Compound; Space group; System; experimental value; Functional; Calculated Eg [eV]
vanadium; Im-3m, #229; initial space group R-3m; band gap 0 eV (a metal, no gap); HSE; 0.0
Cd5S2Se3; R3m, #160; -1% equibiaxial strain in (0001); -; r²SCAN; 1.0